First-principles data

crystal; space group; case; theory; remark; result
BiCoTi; F4̄3m; (110)-oriented surface, 4.2 Å thin film; LAK; -; ionization potential (IP) 4.1 eV
Ni₂SrAs₂; Fmmm; -; PBE; -; "unit cell dimension a 5.879 Å; b-axis lattice constant 5.891 Å; cell length c 10.58 Å; density 6.435 g/cm3; nearest-neighbor distance averaged over all atoms 2.562 Å; average distance from Ni to its 4 nearest neighbors 2.379 Å"
Mo2SSe3; P21/m; -; optB86b-vdW; -; harmonic mean of the directional hole effective masses 0.922 mₑ
Ti₂Pb₂P₃F₃; P2/m; P-site C (site 1 of 2), 1 in every 9 substituted; LDA; -; electronic DOS in a window of about ±0.4 eV centered on the Fermi energy 0.409 states/eV per atom
WTi₃; Fm3̄m; -; MACE-MPA-0 (machine-learned potential); doubtful: the cell and its end members may not have kept one structure; mixing energy relative to W and Ti in the Im3̄m structure -23.21 meV/atom
Nb₂ZrCaO₈; C2; neutral O monovacancy (site 1 of 4), supercell of 24 atoms; vdW-DF; -; "computed widest DOS gap near the Fermi level E_F 2.346 eV; computed energy of the lowest unoccupied state relative to the highest occupied state 0.569 eV"
CrZn3As2Cl2; Cmm2; neutral As vacancy, 32-atom cell; HSE06; -; "M_tot per cell 15 μB; maximum local spin moment 3.463 μB"
ordered InAs₀.₈Sb₀.₂; R3m; -; PW91; doubtful: it includes the strain energy of another functional's geometry; formation enthalpy -0.2 eV atom⁻¹
CuNiCo; I4mm; -; PET-OMat-S (machine-learned potential); -; "Hill shear modulus 77.18 GPa; aggregate Young's modulus Y (VRH) 201.8 GPa; c11 307.1 GPa; c12 78.79 GPa; c13 143.2 GPa; c33 229.0 GPa"
ordered Zr₀.₅Ti₀.₅; P3̄m1; (101̄0)-oriented surface, 10.5 Å thin film; EAM (force field); -; surface energy per unit area 1.3 J m-2
Ga₃As₂Sb; I4̄m2; (100)-oriented surface, 8.4 Å thin film; HSE06; -; ionization potential (IP) 5.1 eV
ordered Ta₀.₅Nb₀.₅P; Pmm2; (110)-oriented surface, 5.9 Å thin film; PBEsol; -; "nearest-neighbor distance averaged over all atoms 2.453 Å; distance between the top and bottom atomic planes of the slab 4.873 Å; minimum nearest-neighbour distance 2.353 Å"